Computed values

formula  symmetry  theory  result
orthorhombic Ga3P2As  Imm2  PBEsol+D3  energy of formation -0.37 eV per atom
hexagonal Na2ZnMnO4  P-6m2  PW91  volume 13.0 Å³ per atom
hexagonal Nb3Cr2In4  P6_3/mcm  PBE  largest spin moment on one atom 3.070 μB
BiYO2Te  I4mm  r2SCAN  energy of formation -2.11 eV per atom